First-principles data

HSE06+rVV10 on r2SCAN+rVV10 geometries gives lone scandium atom on a free-standing one-layer 1T-ZrS2 membrane with one missing S atom in the top face (remark: not checked against measurements; may not be converged) a barrier to pass through the sheet from its deepest site of 2.00 eV.

rev-vdW-DF2 on r2SCAN+rVV10 geometries predicts that one Bi atom on free-standing monolayer 1H-MoSe2 with one Mo vacancy (remark: not checked against measurements; assumes that the spin changes freely; leaving the opening costs more) has a barrier to pass through the sheet from its deepest site of 2.26 eV.

rev-vdW-DF2 on r2SCAN+rVV10 geometries gives one V atom on free-standing pristine monolayer 1H-WSe2 (remark: not checked against measurements; the top is a crossing of two electronic states; assumes that the spin changes freely; a lower state that displaces an atom of the sheet isn't counted) a barrier to pass through the sheet from its deepest site of 1.42 eV.

RPBE on r2SCAN+rVV10 geometries predicts that W single atom on pristine 1H-phase MoS2 monolayer, free-standing (remark: not checked against measurements; assumes that the spin changes freely; a lower state that displaces an atom of the sheet isn't counted) has a barrier to pass through the sheet from its deepest site of 3.11 eV.